DFT results

Q: What does DD-r²SCANH give for GaAlInB<sub>2</sub>N<sub>5</sub> (Cm) (biaxial ε<sub>∥</sub> = -0.8%, (001) plane)?
A: The computed smallest direct gap is 3.749 eV.

Task: estimate the DFT (PBEsol) result for Mo<sub>4</sub>ZnGaC<sub>2</sub> (P-6m2).
Answer: elastic constant C33 305.5 GPa, elastic constant C44 138.0 GPa, Poisson's ratio (Hill average) 0.268, longitudinal speed of sound in a polycrystal 6.392 km/s, transverse speed of sound in a polycrystal 3.598 km/s and elastic Debye temperature 507.3 K

Q: What does HSE06+D3 give for LaH<sub>2</sub>I (P-3m1)?
A: The computed smallest direct gap is 3.471 eV.

Task: estimate the HSE06 hybrid DFT result for TiNbCu<sub>2</sub> (P4/mmm) (keeping the TiNbZn<sub>2</sub> lattice).
Answer: computed band gap 0.0 eV

Q: What does HSE06 hybrid DFT give for Hf<sub>2</sub>Au<sub>2</sub>CuZnAl<sub>2</sub> (P-4m2)?
A: The volume is 17 Å³ per atom.

Task: estimate the PBE0 result for Cs2CaCl4 (I4/mmm).
Answer: computed band gap 7.1 eV

Task: estimate the PET-OMAD-S (machine-learned potential) result for Cu<sub>2</sub>AlTlSe<sub>4</sub> (I-4).
Answer: elastic constant C44 31.62 GPa, Poisson's ratio (Hill average) 0.343, longitudinal speed of sound in a polycrystal 3.874 km/s, transverse speed of sound in a polycrystal 1.895 km/s and elastic Debye temperature 222.3 K

Q: What does DFT (PBEsol) give for Hf<sub>4</sub>Au<sub>4</sub>InGa<sub>3</sub> (P-43m) (P = 1 GPa)?
A: The lowest optical phonon at the zone centre (negative if imaginary) is 81.31 cm⁻¹.

Task: estimate the SCAN+rVV10 result for Hf2Ni (I4/mcm).
Answer: density of states within about 0.2 eV of the Fermi level 0.876 states/eV per atom

Q: What does PET-OMat-S (machine-learned potential) give for Ca3Fe2O5 (Immm)?
A: The bulk modulus is 93 GPa.

Task: estimate the r2SCAN meta-GGA result for Y2CoRu3P4 (C222) (+2% biaxial strain in the (001) plane).
Answer: lowest optical phonon at the zone centre (negative if imaginary) 90.30 cm⁻¹

Task: estimate the DD-PBE0 result for Mg<sub>2</sub>HgZnTe<sub>4</sub> (P3m1).
Answer: computed smallest direct gap 1.464 eV

Q: What does DFT-LDA give for Na2CaGeCl6 (R3) (at 2 GPa)?
A: The volume is 23 Å³ per atom.

Task: estimate the DFT (PBEsol) result for Ta<sub>4</sub>Nb<sub>3</sub> (P6/mmm) (biaxial ε<sub>∥</sub> = -1.2%, (0001) plane) (remark: doubtful).
Answer: energy relative to the unstrained cell 5.242 meV/atom

Q: What does optPBE-vdW give for Hg6SeSTe4 (C2)?
A: The computed smallest direct gap is 0.708 eV.

Task: estimate the HSE06 hybrid DFT result for Ga<sub>3</sub>Al<sub>2</sub>As<sub>3</sub>P<sub>2</sub> (Cm) ([001], [010] shear strain component = +1.5%).
Answer: mean distance to the nearest neighbour 2.394 Å, shortest distance from Ga to its first shell of neighbours 2.370 Å and longest distance from Ga to its first shell of neighbours 2.461 Å

Task: estimate the WC result for AgCuF<sub>6</sub> (P312) (remark: doubtful: a missing or small moment may come from starting with too little spin, or none).
Answer: largest spin moment on one atom 0.000 μB

Q: What does DFT-LDA give for Cd<sub>3</sub>S<sub>2</sub>Te (Imm2) (remark: doubtful: it includes the strain energy of another functional's geometry)?
A: The formation energy is -0.5 eV per atom.

Task: estimate the rSCAN result for TaP (R3m).
Answer: density of states within about 0.2 eV of the Fermi level 0.468 states/eV per atom and mean Fermi velocity 3.968 10⁵ m/s

Task: estimate the PBEsol+DMFT result for V<sub>4</sub>Si<sub>3</sub>GeS<sub>4</sub> (I-42m).
Answer: largest lasting moment of a d shell in the paramagnet 0.398 μB, largest instantaneous moment of a d shell 1.849 μB and mass enhancement of the quasiparticles 1.476

Q: What does WC give for LaYAl<sub>2</sub> (P4/mmm)?
A: The volume is 25 Å³ per atom.

Q: What does r2SCAN meta-GGA give for CdZn4S2Te3 (R3m) (+1.6% biaxial strain in the (10-10) plane)?
A: The computed band gap is 0.7 eV.

Task: estimate the rVV10 result for ZrSn<sub>2</sub>S<sub>3</sub>Se<sub>3</sub> (P3m1) (biaxially strained by +1% in the (0001) plane, cell otherwise fixed) (remark: without LO-TO splitting).
Answer: highest zone-center phonon frequency 294 cm⁻¹

Task: estimate the DFT (PBEsol) result for Na<sub>3</sub>HgF<sub>6</sub> (R3) (P = 4 GPa).
Answer: volume 13 Å³ per atom